| Compound | Symmetry | Case | Functional | Enthalpy of formation [eV per atom] |
|---|---|---|---|---|
| La$_{2}$Fe$_{14}$B | P4$_{2}$/mnm, no. 136 | - | r2SCAN | -0.01 |
| HgIn$_{4}$Ge$_{4}$Si$_{5}$As$_{6}$ | Pmn2$_{1}$, no. 31 | - | r2SCAN | -0.10 |
| NaLaCo$_{2}$O$_{5}$ | P2$_{1}$/m, no. 11 | without spin polarization | r2SCAN+U | -2.07 |
| Cs$_{2}$Rb$_{11}$Ag$_{2}$P$_{5}$ | P6$_{3}$/mmc, no. 194 | - | r2SCAN+rVV10 | -0.35 |